Calculations on amorphous Sb23Ga17Se60 with r2SCAN with HSE06's shift (remark: a learned potential made the glass; this method failed a lab check: Tauc gap, between like materials) yield a calculated Tauc gap of 1.56 eV.

Calculations on Al₀.₆₈La₀.₃₂O₁.₅ glass with DFT-r2SCAN (remark: a learned potential made the glass) yield a static dielectric constant of 14.6.

With r2SCAN+rVV10, we obtain for Si₀.₄₅Te₀.₅₅ glass (remark: a learned potential made the glass) a density of 4.163 g/cm³, a Young's modulus of 23.7 GPa, a mean coordination of 2.90, a mean bond length of 2.499 Å and a formation energy of 0.0468 eV/atom.

With r2SCAN with HSE06's shift, we obtain for Ge₀.₃Se₀.₂₉S₀.₄₁ glass (remark: a learned potential made the glass; this method failed a lab check: Tauc gap, between like materials) a calculated Tauc gap of 2.07 eV.

Calculations on In₀.₁₉Sb₀.₃₃Te₀.₄₈ glass with r2SCAN+rVV10 (remark: a learned potential made the glass) yield a density of 5.947 g/cm³, a Young's modulus of 25.9 GPa, a mean coordination of 3.04, a mean bond length of 2.895 Å and a formation energy of -0.106 eV/atom.

Calculations on amorphous In84Si16 oxide with DFT-r2SCAN (remark: a learned potential made the glass) yield a static dielectric constant of 14.6.

With r2SCAN+rVV10, we obtain for amorphous Zr52Ti33La15 oxide (remark: a learned potential made the glass) a density of 5.241 g/cm³, a Young's modulus of 124 GPa, a mean coordination of the cations of 6.45, a mean bond length of 2.151 Å and a formation energy of -3.59 eV/atom.

Calculations on Ge₀.₆₄Ba₀.₂₁Ti₀.₀₉Bi₀.₀₆O₁.₇₆ glass with r2SCAN+rVV10 (remark: a learned potential made the glass) yield a density of 4.697 g/cm³, a Young's modulus of 54.6 GPa, a mean coordination of the cations of 5.13, a mean bond length of 2.143 Å and a formation energy of -2.17 eV/atom.

Calculations on amorphous Si60Al25La15 oxide with DFT-r2SCAN (remark: a learned potential made the glass) yield a formation energy of -3.091 eV/atom.

Calculations on amorphous Al21Si10Te69 oxide with r2SCAN with HSE06's shift (remark: a learned potential made the glass) yield a calculated Tauc gap of 3.83 eV and a refractive index at 633 nm of 1.992.

Calculations on amorphous In72Si22Ge6 oxide with r2SCAN+rVV10 (remark: a learned potential made the glass) yield a density of 5.732 g/cm³, a Young's modulus of 95.8 GPa, a mean coordination of the cations of 5.21, a mean bond length of 2.052 Å and a formation energy of -2.07 eV/atom.

With DFT-r2SCAN, we obtain for Ta₀.₆₈Hf₀.₂₄Si₀.₀₈O₂.₃₄ glass (remark: a learned potential made the glass) a static dielectric constant of 15.1.

Calculations on Ge₀.₁₉Sb₀.₂₁Te₀.₆ glass with r2SCAN with HSE06's shift (remark: a learned potential made the glass) yield a refractive index at 1550 nm of 4.738.

Calculations on Ge₀.₁₇Te₀.₆₇S₀.₁₆ glass with r2SCAN with HSE06's shift (remark: a learned potential made the glass) yield a refractive index at 1550 nm of 4.117.

Calculations on Si₀.₇₂Al₀.₁₉B₀.₀₉O₁.₈₆ glass with DFT-r2SCAN (remark: a learned potential made the glass) yield a static dielectric constant of 4.24.

Calculations on amorphous La33Ti31Si19Hf17 oxide with DFT-r2SCAN (remark: a learned potential made the glass) yield a static dielectric constant of 20.8.

With DFT-r2SCAN, we obtain for Si₀.₇₆Ti₀.₂₄O₂ glass (remark: a learned potential made the glass) a static dielectric constant of 5.20.

Calculations on In₀.₅₁Ge₀.₂₆Si₀.₂₃O₁.₇₄₅ glass with r2SCAN with HSE06's shift (remark: a learned potential made the glass) yield a refractive index at 633 nm of 1.849.

Calculations on Hf₀.₅₈Al₀.₃₆Zr₀.₀₆O₁.₈₂ glass with r2SCAN with HSE06's shift (remark: a learned potential made the glass) yield a calculated Tauc gap of 5.57 eV and a refractive index at 633 nm of 1.977.

With r2SCAN+rVV10, we obtain for As₀.₁₇Sb₀.₂Se₀.₆₃ glass (remark: a learned potential made the glass) a density of 4.841 g/cm³, a Young's modulus of 18.1 GPa, a mean bond length of 2.544 Å and a formation energy of -0.101 eV/atom.

With DFT-r2SCAN, we obtain for amorphous In55Al29Zn16 oxide (remark: a learned potential made the glass) a static dielectric constant of 13.0.

Calculations on Al₀.₆₁Nb₀.₃₉O₁.₈₉ glass with r2SCAN with HSE06's shift (remark: a learned potential made the glass) yield a calculated Tauc gap of 4.26 eV and a refractive index at 633 nm of 1.932.

Calculations on C-H glass (29 at.% H, balance C, mass density 1.997 g cm⁻³) with r2SCAN+rVV10 (remark: a learned potential made the glass) yield a Young's modulus of 175 GPa, a mean coordination of 3.27, a mean bond length of 1.465 Å, a formation energy of 0.284 eV/atom and a pressure of 3.1 GPa.

With r2SCAN+rVV10, we obtain for amorphous Hf39Al33Y28 oxide (remark: a learned potential made the glass) a density of 6.532 g/cm³, a Young's modulus of 128 GPa, a mean coordination of the cations of 5.84, a mean bond length of 2.096 Å and a formation energy of -3.63 eV/atom.

With DFT-HSE06, we obtain for Ge₀.₁₅Sb₀.₀₇Se₀.₁₆₄S₀.₆₁₆ glass (remark: a learned potential made the glass) a calculated gap without tail states of 2.84 eV.

Calculations on non-crystalline Fe₀.₆₅Y₀.₁₅Si₀.₁₄B₀.₀₆ with DFT-r2SCAN (remark: a learned potential made the glass) yield a density of 6.235 g/cm³, a mean coordination of 11.6, a mean bond length of 2.683 Å and a formation energy of -0.0566 eV/atom.

Calculations on B-H-N glass (40 at.% H and 19 at.% N, balance B, mass density 2.139 g cm⁻³) with DFT-r2SCAN (remark: a learned potential made the glass) yield a static dielectric constant of 7.42.

With DFT-r2SCAN, we obtain for amorphous Al50Mg25Zr16Si9 oxide (remark: a learned potential made the glass) a static dielectric constant of 11.3.

Calculations on Ge–Te–Se glass (50 at.% Ge, 30 at.% Te and 20 at.% Se) with r2SCAN+rVV10 (remark: a learned potential made the glass) yield a density of 5.279 g/cm³, a Young's modulus of 30.9 GPa, a mean coordination of 3.01, a mean bond length of 2.628 Å and a formation energy of -0.00734 eV/atom.

Calculations on Hf₀.₇₈Si₀.₂₂O₂ glass with r2SCAN+rVV10 (remark: a learned potential made the glass) yield a density of 7.709 g/cm³, a Young's modulus of 121 GPa, a mean coordination of the cations of 5.83, a mean bond length of 2.034 Å and a formation energy of -3.54 eV/atom.

With r2SCAN with HSE06's shift, we obtain for ZrSrSiOxNy glass (Zr:Sr:Si = 58:34:8, O:N = 88:12) (remark: a learned potential made the glass) a calculated Tauc gap of 4.05 eV and a refractive index at 633 nm of 2.043.

With r2SCAN with HSE06's shift, we obtain for In₀.₄₆Zn₀.₃₇Sn₀.₁₇O₁.₄ glass (remark: a learned potential made the glass) a refractive index at 633 nm of 2.118.